{"formula": "wolframite TaInO₄", "sg": "P2/c, no. 13", "case": "(001) facet, 10.3 Å thick layer", "xc": "PBEsol", "calculated minimum direct band gap [eV]": 2.757}